Computed values

- vacancy-ordered double perovskite cesium hexabromoplatinate(IV), (1 1 0) surface, film thickness 15.0 Å: DFT (PBEsol) surface energy 0.11 J/m²
- rhombohedral Ti<sub>2</sub>CO in R-3m, No. 166, (11-20) surface, film thickness 6.0 Å: DFT (PBEsol) average nearest-neighbour interatomic distance 2.025 Å, height difference between the highest and lowest nuclei in the film 4.601 Å, closest atom–atom distance 1.989 Å
- trigonal VSe<sub>2</sub> (vanadium(IV) selenide) in P-3m1, No. 164, 2D sheet, layer count 1: PBE+D3(BJ) D(E) averaged from about 0.2 eV below to about 0.2 eV above E<sub>F</sub> 0.539 states/eV per atom, degree of spin polarisation around E<sub>F</sub> -16.19 %, maximum site-projected spin moment 0.554 μ_B
- C15 KBi<sub>2</sub>, antimony-on-bismuth substitution (SbBi), 1/16 substitution: r2SCAN meta-GGA (remark: doubtful: the k-mesh, or the interpolation on it, may be too coarse) D(E) averaged from about 0.4 eV below to about 0.4 eV above E<sub>F</sub> 0.268 states/eV per atom